[DFT-PBEsol] interstitial F at the MoSi₂(110)/TaN(0001) coincidence interface (tetragonal MoSi₂, Ta-terminated WC-type TaN), one solute atom per 0.71 nm², matched at 4:9 surface cells, rotated by 0.1°, TaN strained by 2.8% and 2.5% (remark: the same calculation in r2SCAN missed its lab check; an idealized interface, with no sites tried inside the TaN; the conductor would break within itself first): change in Griffith work of interfacial separation per solute atom (Rice-Wang, negative if embrittling), solute on the MoSi₂ fracture surface = -2.38 eV
[LAK with a full core hole on r²SCAN geometries] low-density amorphous structure of InGaZnO₄ at 5.53 grams per cubic centimetre, mean spectrum of 8 random O atoms, defect-free, quenched sample 1, 1 eV broadening, energy scale calibrated to ZnO's measured peak (remark: not checked against measurements; a learned potential made the glass): σ_peak of the O K-edge absorption (single peak) = 0.91 Mb
[r²SCAN+rVV10] amorphous SiOCN with 11% H (modelled as Si40O40N18C10H14), one Ne atom, at one cell's bottleneck, in a ring of 9 Si, 1 C, 3 N and 5 O atoms, centred 2.07 Å from the nearest atom of the undisturbed glass, closest contact Ne to H 2.28 Å, at the transition state (remark: the glass is a bond-switching model): QTAIM charge of Ne = -0.04 e, largest shift in position of a host atom = 0.95 Å, deformation energy of the glass = 0.19 eV
[harmonic transition-state theory on RPBE//rev-vdW-DF2] the reaction Nb(CH3O)* + H* → Nb* + CH3OH* on Si-terminated NbSi2(10-12) (remark: a much lower path may exist): log10 of the forward rate constant in s⁻¹ at 200 °C, per site at unit coverages = -15.3, log10 of the forward rate constant in s⁻¹ at 300 °C, per site at unit coverages = -10.5, log10 of the forward rate constant in s⁻¹ at 400 °C, per site at unit coverages = -7.1
[PBEsol on HSE06 geometries] alpha-quartz silicon(IV) oxide in #154, defect pair of a carbon dopant on a silicon site and an oxygen vacancy, charge -1, spin 1/2, about C1 symmetry, nucleus: Si with 3 O at 1.61 to 1.65 Å and 1 C at 1.87 Å, 1.87 Å from the atom with the most spin (remark: the isotropic part lacks core polarization): ²⁹Si Fermi contact term = 48.1 MHz, ²⁹Si dipolar hyperfine coupling T (A∥ = a_iso + 2T) = -5.93 MHz
[LC-ωPBE-D3(BJ)/SMD//B3LYP-D4 with no outer waters] aqueous equilibrium [SnCl3]⁻ + Cl⁻ ⇌ [SnCl4]²⁻ (remark: the same calculation in ωB97M-V/SMD missed its lab check; the method's mean absolute error on like measurements is 8.8 log units): log₁₀ K_bind (25 °C) = -2.9
[r²SCAN+rVV10] Si2N• center near the Si₃N₄/Si(001) interface, 1.6 Å into the amorphous Si3N4 from interface 2, total charge 0, reaction: N• + H2 → N-H + H (remark: one path at one site in one model; the bonds that change differ from those named; the released atom ends up bonded, not free; a carrier stays in the bands, so the reacting atoms have another charge; not checked against measurements): Ea,fwd = 0.20 eV, back-reaction barrier, Eb,rev = 0.57 eV, ΔE = E_final − E_initial = -0.37 eV
[DFT (r2SCAN)] titanium monoaluminide in #123, Nᵢ migration, at the highest saddle for diffusion within the (001) plane, N next to 2 Al and 2 Ti (remark: run without spin, though r2SCAN would give the crystal moments): lower N vibrational frequency ħω normal to the jump path in a rigid host lattice = 51 meV, vibrational quantum of N for the higher of two modes orthogonal to the reaction coordinate (rigid host) = 85 meV
[hybrid DFT (HSE06)] oxygen vacancy with 2 incorporated fluorine atoms near the interface of amorphous SiO₂ on amorphous InGaZnO₄, 1.6 Å into the amorphous SiO2 from interface 1 (remark: one site in one model; not checked against measurements): passivation reaction energy referenced to F₂ molecules, with the Fermi level at mid-gap of amorphous InGaZnO₄ (negative = exothermic) = -4.72 eV, energy change on passivating with 2 HF and liberating H₂ (negative if exothermic), EF at mid-gap of amorphous InGaZnO₄ = 1.09 eV
[r²SCAN+rVV10] bare TiN(100), tricarbonyl(trimethylenemethane)ruthenium adsorbed on a full inhibitor layer of pyrrole (bound by pyrrole → C4H4N* + ½ H2; 3.9 per nm²), less one molecule per cell,, 1.78 nm² cell (remark: the inhibitors move aside, over an unknown barrier): minimum interatomic distance between O of the adsorbed molecule and Ti of the substrate surface = 2.27 Å, z(Ru, precursor) − z(top heavy atom, undisturbed layer) = 0.0 Å, Bader net charge of the adsorbate = -0.08 e
[r²SCAN + defect scattering theory] elemental tantalum in #229, substitutional tungsten dopant: residual resistivity per atomic percent in the dilute limit = 0.582 μΩ cm per at.%
[DFT (r2SCAN)] In-Ga-Zn oxide (amorphous, 4:1:1 metal atomic ratio), 102 O atoms, defect-free, quenched sample 4 (remark: such values missed their lab check; a learned potential made the glass): mean absolute ¹⁷O quadrupolar coupling constant C_Q over all sites = 2.98 MHz, mean absolute value of C_Q (e²qQ/h) for ¹⁷O at the 25 sites bound to 3 metal centres = 4.49 MHz, mean absolute value of C_Q (e²qQ/h) for ¹⁷O at the 77 sites bound to 4 metal centres = 2.49 MHz